Simulation summary

| Compound | Symmetry | Case | Functional | Result |
|---|---|---|---|---|
| lead dioxide(110) surface | #87 | 15.9 Å film | r²SCAN | mean nearest-neighbour distance 2.157 angstrom; film thickness measured between the outermost atomic centers 15.20 angstrom; shortest interatomic distance d_min 2.114 angstrom |
| tin sesquioxide | #148 | 2D sheet, 1 layer | r2SCAN+rVV10 | mean nearest-neighbour distance 2.079 angstrom; vertical distance between the top and bottom atoms 4.426 angstrom; lattice parameter a 5.309 angstrom |
| YB4 | P4/mbm | (101) surface, 6.9 Å film | r²SCAN | mean nearest-neighbour distance 1.857 angstrom; film thickness measured between the outermost atomic centers 6.303 angstrom; shortest interatomic distance d_min 1.537 angstrom |
| BaAg2GeS4 | I222 | (001) surface, 8.0 Å film | HSE | mean nearest-neighbour distance 2.421 angstrom; film thickness measured between the outermost atomic centers 6.714 angstrom; shortest interatomic distance d_min 2.217 angstrom |
| Zn4Ca3(010) surface | #71 | 4.4 Å film | r²SCAN | mean nearest-neighbour distance 2.735 angstrom; film thickness measured between the outermost atomic centers 2.491 angstrom; shortest interatomic distance d_min 2.473 angstrom |
| In7Pd2Sc(100) surface | #139 | 4.5 Å film | r²SCAN | mean nearest-neighbour distance 2.779 angstrom; film thickness measured between the outermost atomic centers 2.814 angstrom; shortest interatomic distance d_min 2.704 angstrom |
| AlRu2Nb(110) surface | #123 | 6.5 Å film | r²SCAN | mean nearest-neighbour distance 2.598 angstrom; film thickness measured between the outermost atomic centers 4.501 angstrom; shortest interatomic distance d_min 2.517 angstrom |
| Al3RhMg3Si2(10-10) surface | #189 | 5.8 Å film | r²SCAN | mean nearest-neighbour distance 2.592 angstrom; film thickness measured between the outermost atomic centers 4.364 angstrom; shortest interatomic distance d_min 2.502 angstrom |
| Pb2Cs2STe2(010) surface | #12 | 7.9 Å film | HSE | mean nearest-neighbour distance 2.953 angstrom; film thickness measured between the outermost atomic centers 5.563 angstrom; shortest interatomic distance d_min 2.575 angstrom |
| Ir2Mo(001) surface | #141 | 11.5 Å film | r²SCAN | mean nearest-neighbour distance 2.651 angstrom; film thickness measured between the outermost atomic centers 9.566 angstrom; shortest interatomic distance d_min 2.624 angstrom |
| SnBa2Te3(11-20) surface | #164 | 4.8 Å film | HSE | mean nearest-neighbour distance 3.115 angstrom; film thickness measured between the outermost atomic centers 2.317 angstrom; shortest interatomic distance d_min 2.890 angstrom |
| ZnGeN2 | R3m | (11-20) surface, 4.8 Å film | r²SCAN | mean nearest-neighbour distance 1.824 angstrom; film thickness measured between the outermost atomic centers 3.582 angstrom; shortest interatomic distance d_min 1.741 angstrom |
| KYbS2 | - | (11-20) film, about 8 Å thick, with Na for the outermost K | GGA-PBEsol | mean nearest-neighbour distance 2.696 angstrom; vertical distance between the top and bottom atoms 5.984 angstrom; distance from a substituent to the closest unsubstituted atom of the slab 2.865 angstrom |
| Rb4OBr2(100) surface | #139 | 10.8 Å film | HSE | mean nearest-neighbour distance 2.926 angstrom; film thickness measured between the outermost atomic centers 8.577 angstrom; shortest interatomic distance d_min 2.624 angstrom |
| Nb5Ta4(10-10) surface | #164 | 12.0 Å film | r²SCAN | mean nearest-neighbour distance 2.720 angstrom; film thickness measured between the outermost atomic centers 10.52 angstrom; shortest interatomic distance d_min 2.550 angstrom |
| MgCd2Zn3S6 | P31m | (10-10) surface, 17.6 Å film | HSE | mean nearest-neighbour distance 2.369 angstrom; film thickness measured between the outermost atomic centers 16.32 angstrom; shortest interatomic distance d_min 2.257 angstrom |